Simulation summary

Within r2SCAN molecular dynamics, one impact of a neutral 25 eV Ar atom on reconstructed a-Al2O3 surface with F (at normal incidence, lateral offsets 0.41 Å from Al (1.6 Å down from the top) and 1.94 Å from O (0.8 Å down from the top), surface at 0 K) (remark: one trajectory, not a mean; a learned potential made the glass) is found to have an E_kin of the remaining atoms at the final time step (261 fs) of 7.69 eV, an increase in potential energy at the end of the 261 fs run of 7.99 eV and an energy dissipated by the damping representing the surrounding solid by the end of the 261 fs run of 8.04 eV.

Within r2SCAN molecular dynamics, one impact of a neutral 35 eV Ar atom on 1L-WSe2 (normal incidence, impact line 0.51 Å from a top Se atom and 1.48 Å from a W atom 1.7 Å below the top, slab at 0 K) (remark: one trajectory, not a mean) is found to have an E_kin of the remaining atoms at the final time step (702 fs) of 7.25 eV, an increase in potential energy at the end of the 702 fs run of 11.86 eV and an energy dissipated by the damping representing the surrounding solid by the end of the 702 fs run of 5.50 eV.

Within r2SCAN molecular dynamics, one impact of a neutral 25 eV Ar atom on GaN(0001), with three Cl for every four top Ga atoms (incident along the normal, aimed at a point 0.1 Å from the highest Ga atom, on a line that passes 1.78 Å from Cl 1.8 Å above the top and 1.85 Å from Cl 1.8 Å above the top, slab at 0 K) (remark: the total energy wasn't well conserved; one trajectory, not a mean) is found to have an E_kin of the remaining atoms at the final time step (543 fs) of 5.86 eV, an increase in potential energy at the end of the 543 fs run of 9.49 eV and an energy dissipated by the damping representing the surrounding solid by the end of the 543 fs run of 7.37 eV.

Within r2SCAN molecular dynamics, one impact of a neutral 35 eV Ar atom on silicon (100) (clean p(2×2) buckled-dimer starting surface, added fluorine coverage 13.5 nm⁻²) (polar angle 0°, aim 0.1 Å from highest Si, trajectory clearing an F at 0.8 Å above the top by 1.30 Å and an F at 0.6 Å above the top by 1.50 Å, T_slab = 0 K) (remark: one trajectory, not a mean) is found to have an E_kin of the remaining atoms at the final time step (421 fs) of 8.24 eV, an increase in potential energy at the end of the 421 fs run of 12.68 eV and an energy dissipated by the damping representing the surrounding solid by the end of the 421 fs run of 12.10 eV.

Within r2SCAN molecular dynamics, one impact of a neutral 25 eV Ar atom on hydroxylated monoclinic HfO2(-111), with 2.3 terminal OH and 2.3 bridging OH per nm² (incident along the normal, aimed at a point 0.1 Å from the highest Hf atom, on a line that passes 1.78 Å from O 0.7 Å below the top and 0.10 Å from Hf 1.7 Å below the top, slab at 0 K) (remark: the total energy wasn't well conserved; one trajectory, not a mean) is found to have an E_kin of the remaining atoms at the final time step (541 fs) of 4.88 eV, an increase in potential energy at the end of the 541 fs run of 4.24 eV and an energy dissipated by the damping representing the surrounding solid by the end of the 541 fs run of 6.27 eV.

Within r2SCAN molecular dynamics, one impact of a neutral 25 eV Xe atom on bare (100)-oriented TiN surface (incident along the normal, aimed at a point 0.1 Å from the highest Ti atom, on a line that passes 0.10 Å from Ti 0.2 Å below the top and 0.10 Å from N 2.2 Å below the top, slab at 0 K) (remark: one trajectory, not a mean) is found to have an E_kin of the remaining atoms at the final time step (304 fs) of 4.46 eV, an increase in potential energy at the end of the 304 fs run of 5.42 eV and an energy dissipated by the damping representing the surrounding solid by the end of the 304 fs run of 8.00 eV.

One impact of a neutral 25 eV Ar atom on α-quartz SiO2(0001) with 9.7 geminal silanols per nm² and an OH-for-Cl exchange density of 6.3 nm⁻² (impinging normally, impact parameters 1.52 Å (Cl, 0.7 Å above the top) and 1.33 Å (O, 2.2 Å below the top), slab 0 K) was studied in r2SCAN molecular dynamics (remark: one trajectory, not a mean), where its E_kin of the remaining atoms at the final time step (593 fs) equals 3.10 eV, its increase in potential energy at the end of the 593 fs run equals 3.64 eV and its energy dissipated by the damping representing the surrounding solid by the end of the 593 fs run equals 16.97 eV.

One impact of a neutral 25 eV Ar atom on bare W(110) plus 14.2 F/nm² (incident along the normal, on a line that passes 1.68 Å from F 1.6 Å above the top and 1.37 Å from F 1.3 Å above the top, slab at 0 K) was studied in r2SCAN molecular dynamics (remark: one trajectory, not a mean), where its E_kin of the remaining atoms at the final time step (537 fs) equals 5.17 eV, its increase in potential energy at the end of the 537 fs run equals 6.71 eV and its energy dissipated by the damping representing the surrounding solid by the end of the 537 fs run equals 7.88 eV.